Q: What does optB88-vdW//rev-vdW-DF2 give for the surface reaction CH₃CHOH_ads → CH₂CHOH_ads + H_ads on single-crystal Pt(111) (remark: the same calculation in rev-vdW-DF2 missed its lab check)?
A: The transition-state energy relative to the adsorbed reactant is 0.86 eV.

Q: What does rev-vdW-DF2 give for the reaction HCOOH* → HCOO* + H* on Ir(111) precovered with 7.8 Cl per nm² (1.03 nm² cell) (remark: this method missed its lab check on clean surfaces' barriers; the search may have missed a lower arrangement of the layer)?
A: The transition-state energy relative to the adsorbed reactant is 1.01 eV, the E_TS − E(separately adsorbed products) is 0.87 eV and the saddle-point energy with respect to the gaseous reactant is 0.72 eV.

Q: What does RPBE//rev-vdW-DF2 give for the cleavage of (CH₃)₃CNH₂* into CH₃C(CH₂)(CH₃)NH₂* and H* on the (0001) face of ruthenium predosed with 3.1 Me-amd per square nanometre (1.59 nm² cell, Me-amd: N,N'-dimethylacetamidinate) (remark: the reactant is unbound in this method, so this means little)?
A: The transition-state energy relative to the adsorbed reactant is 3.34 eV.

Q: What does r²SCAN+rVV10//rev-vdW-DF2 give for the reaction Rh(CH2CHCH2)(CO)2* → Rh(CH2CHCH)(CO)2* + H* on Si-terminated MnP-type RhSi(011) (axes b < a < c) precovered with 12.6 H per nm² (slab cell with a surface area of 1.58 nm²) (remark: the same calculation in rev-vdW-DF2 missed its lab check on clean surfaces' barriers; the layer rearranges into a higher form than its reference, and a lower one may exist)?
A: The transition-state energy relative to the adsorbed reactant is 2.12 eV, the saddle-point energy with respect to the gaseous reactant is 0.28 eV and the E_TS(covered) − E_TS(clean), both relative to the gas phase is 1.97 eV.

Q: What does RPBE//rev-vdW-DF2 give for SiHCl₃* → SiCl₃* + H* on Co/Si-terminated CoSi(100) with 3.4 preadsorbed CO per nm² (slab cell with a surface area of 1.17 nm²) (remark: an adsorbed state may be short-lived; an earlier saddle may be higher)?
A: The transition-state energy relative to the adsorbed reactant is 0.70 eV.

Q: What does RPBE//rev-vdW-DF2 give for the reaction Al(C2H5)2Br* → Al(C2H5)2* + Br* on Al-terminated D023-ZrAl3(110) (remark: a reactant or product has no intact minimum)?
A: The transition-state energy relative to the adsorbed reactant is 0.01 eV and the saddle-point energy with respect to the gaseous reactant is -0.52 eV.

Task: estimate the optB88-vdW//rev-vdW-DF2 result for the elementary step SiF₂N(CH₃)₂* → N(CH₃)₂* + SiF₂* over silicon-terminated ZrSi₂(021) indexed with c < a < b (remark: the same calculation in rev-vdW-DF2 missed its lab check).
Answer: transition-state energy relative to the adsorbed reactant 0.74 eV

Q: What does optB88-vdW//rev-vdW-DF2 give for the dissociation of adsorbed AlCl₂ into adsorbed AlCl and Cl on the Al/Ru-terminated RuAl(110) surface (remark: the same calculation in rev-vdW-DF2 missed its lab check)?
A: The transition-state energy relative to the adsorbed reactant is 0.14 eV.

Task: estimate the r²SCAN+rVV10//rev-vdW-DF2 result for the transfer of SiH₃ from adsorbed cyclo[C(CH₂CH₃)(SiH₃)CHCHCHCH] to the (Co,Si)-terminated (110) face of CoSi₂ to leave an adsorbed EtCp ligand (remark: the same calculation in rev-vdW-DF2 missed its lab check; a lower path, on which other bonds change too, may exist; it probably has a faster way to split).
Answer: transition-state energy relative to the adsorbed reactant 2.20 eV and saddle-point energy with respect to the gaseous reactant 0.25 eV

Q: What does r²SCAN+rVV10//rev-vdW-DF2 give for the elementary step Rh(acac)(CO)₂* → Rh(CO)₂* + acac* on Rh(211) predosed with Al to 5.6 per nm² (1.78 nm² cell, acac: acetylacetonate) (remark: the same calculation in rev-vdW-DF2 missed its lab check on clean surfaces' barriers; it may split as it lands; the barrier may be too high, as the path starts above the reactants' lowest state; the slab's lower magnetic state isn't used; further bonds break past the saddle)?
A: The transition-state energy relative to the adsorbed reactant is 1.95 eV.

Task: estimate the optB88-vdW//rev-vdW-DF2 result for the reaction CH3N(C)CH(O)CHN(C)CH3* → CH3N(C)CHCHO* + CH3NC* on Co(0001) (remark: the same calculation in rev-vdW-DF2 missed its lab check).
Answer: transition-state energy relative to the adsorbed reactant 0.35 eV

Q: What does optB88-vdW//rev-vdW-DF2 give for the reaction MoO2(acac)2* → MoO(acac)2* + O* on Mo(110) precovered with 24.0 B per nm² (1.75 nm² cell, acac: acetylacetonate) (remark: the same calculation in rev-vdW-DF2 missed its lab check on clean surfaces' barriers; a ligand has nearly left the adsorbed molecule; the barrier may be too high, as the path starts above the reactants' lowest state; the search may have missed a lower arrangement of the layer)?
A: The transition-state energy relative to the adsorbed reactant is 1.42 eV.

Q: What does RPBE//rev-vdW-DF2 give for the reaction TiCpCl3* → Ti(cyclo[CCHCHCHCH])Cl3* + H* on Al-terminated γ-TiAl(110) precovered with 7.3 Cl per nm² (slab cell with a surface area of 1.37 nm²) (remark: the surface itself rearranges; may include the slab's own magnetism; the layer rearranges into a lower form than its reference; counts from the reactant's rearranged layer; the top may be too high, as its layer is in a higher form than the reactant's; the search may have missed a lower arrangement of the layer; may include a further rebuilding of the surface; the layer is metastable; the reactant is unbound in this method, so this means little)?
A: The transition-state energy relative to the adsorbed reactant is 2.27 eV.

Task: estimate the RPBE//rev-vdW-DF2 result for *AlI₂ → *AlI + *I on Ni₂Al₃(101̄1) (Al-terminated).
Answer: transition-state energy relative to the adsorbed reactant 0.14 eV

Task: estimate the r²SCAN+rVV10//rev-vdW-DF2 result for the reaction Cu(cyclo[CCHCHCHCH])(P(CH3)3)* → Cu(P(CH3)3)* + cyclo[CCHCHCHCH]* on Al/Cu-terminated θ-CuAl2(101) (remark: the same calculation in rev-vdW-DF2 missed its lab check).
Answer: transition-state energy relative to the adsorbed reactant 0.18 eV

Task: estimate the optB88-vdW//rev-vdW-DF2 result for MoBr₂* → MoBr* + Br* on the Mo/Si-terminated (110) surface of tetragonal MoSi₂ (remark: the same calculation in rev-vdW-DF2 missed its lab check).
Answer: transition-state energy relative to the adsorbed reactant 1.06 eV

Task: estimate the rev-vdW-DF2 result for the reaction Ti(CH3CH(CH3)O)4* → Ti(CH3CH(CH3)O)3(CH3C(CH3)O)* + H* on Si-terminated C54-TiSi2(111) precovered with 17.6 Ti per nm² (1.82 nm² cell) (remark: this method missed its lab check on clean surfaces' barriers; an adsorbed state may be short-lived; the surface itself rearranges; only an estimate, as no saddle converged).
Answer: transition-state energy relative to the adsorbed reactant 0.41 eV

Task: estimate the r²SCAN+rVV10//rev-vdW-DF2 result for the reaction Hf(CH3O)(MeCp)(CH3)* → Hf(MeCp)(CH3)* + CH3O* on Hf/N-terminated HfN(100) (remark: the same calculation in rev-vdW-DF2 missed its lab check).
Answer: transition-state energy relative to the adsorbed reactant 1.16 eV

Q: What does rev-vdW-DF2 give for the reaction CH3Cl* → CH3* + Cl* on Si-terminated Mo5Si3(110) (remark: this method missed its lab check)?
A: The transition-state energy relative to the adsorbed reactant is 0.39 eV and the saddle-point energy with respect to the gaseous reactant is -0.06 eV.

Q: What does r²SCAN+rVV10//rev-vdW-DF2 give for the reaction CH4* → CH3* + H* on Al/Rh-terminated RhAl(110) precovered with 7.9 CH3 per nm² (1.01 nm² cell) (remark: the same calculation in rev-vdW-DF2 missed its lab check on clean surfaces' barriers)?
A: The transition-state energy relative to the adsorbed reactant is 1.76 eV, the E_TS − E(separately adsorbed products) is 0.78 eV, the saddle-point energy with respect to the gaseous reactant is 1.62 eV and the E_TS(covered) − E_TS(clean), both relative to the gas phase is 1.00 eV.

Q: What does r²SCAN+rVV10//rev-vdW-DF2 give for *CNH₂ → *CNH + *H on NiAl(100) (Al-terminated) (remark: the same calculation in rev-vdW-DF2 missed its lab check)?
A: The transition-state energy relative to the adsorbed reactant is 1.14 eV.

Task: estimate the optB88-vdW//rev-vdW-DF2 result for the dissociation of adsorbed HCO into adsorbed CO and H on the Si/Ti-terminated Ti₅Si₃(0001) surface (remark: the same calculation in rev-vdW-DF2 missed its lab check; the program warned about an electronic state).
Answer: transition-state energy relative to the adsorbed reactant 1.12 eV

Task: estimate the rev-vdW-DF2 result for I loss from SiClI₂* to give SiClI* and I* on the Si-terminated (210) facet of HfSi (axis convention b < c < a) (remark: this method missed its lab check).
Answer: transition-state energy relative to the adsorbed reactant 0.06 eV

Task: estimate the RPBE//rev-vdW-DF2 result for SiHCl₃* → SiHCl₂* + Cl* on Ni/Si-terminated NiSi(111) with 8.6 preadsorbed CO per nm² (slab cell with a surface area of 1.16 nm²) (remark: the surface itself rearranges; the barrier may be too high, as the path starts above the reactants' lowest state; the layer rearranges into a higher form than its reference, and a lower one may exist; further bonds break past the saddle; the reactant is unbound in this method, so this means little).
Answer: transition-state energy relative to the adsorbed reactant 3.31 eV